DFT results

formula & space group & case & theory & Debye temperature (elastic) [K] \\
\hline
Lu6Zn4CdSi & Cmmm & - & DFT (r2SCAN) & 256.0 \\
SnGeSe4 & P-42c, no. 112 & - & DFT (PBEsol) & 147.3 \\
Zr3Bi2Ga & Cmcm, no. 63 & - & DFT (PBEsol) & 227.6 \\
Ti3NbSiC2 & Cmcm, no. 63 & - & DFT (PBEsol) & 670.8 \\
Au2CdSiSe3Te & Cm, no. 8 & at 0.5 GPa & DFT (r2SCAN) & 150.8 \\
BaPbO2 & P4/mmm, no. 123 & - & hybrid DFT (HSE06) & 277.1 \\
B5AlN4As2 & R3, no. 146 & - & GFN1-xTB (tight binding) & 804.5 \\
FeMn2TiO6 & R3, no. 146 & - & DFT (PBEsol) & 550.6 \\